Task: estimate the PET-MAD-S 1.6 (machine-learned potential) result for the (010) surface of PbHfO3 (space group P21/m) (8.6 Å film).
Answer: surface energy σ 0.89 J m⁻²